SiGe:Bi (F-43m, N_Bi = 3.7×10²⁰ cm⁻³, 1.56% of Ge sites), non-SOC calculation, ordered alloy host at its undoped r2SCAN lattice constants, periodic neutral impurity array
functional: TASK on r2SCAN geometries
remark: not checked against measurements
unfolded spectral weight at the Fermi wave vector kF: 67 %
Bi-derived fraction of the band at the Fermi level EF: 8.3 %
wavefunction weight of the undoped band on the replaced atom at kF: 0.8 %

GaN (hexagonal, P63mc) with 6.25% Mg occupancy on the Ga site (2.7×10²¹ cm⁻³), neutral dopants in a periodic supercell, undoped r2SCAN lattice parameters, without SOC
functional: DFT (r2SCAN)
remark: not checked against measurements
unfolded spectral weight at the Fermi wave vector kF: 68 %
Mg-derived fraction of the band at the Fermi level EF: 1.9 %
wavefunction weight of the undoped band on the replaced atom at kF: 1.5 %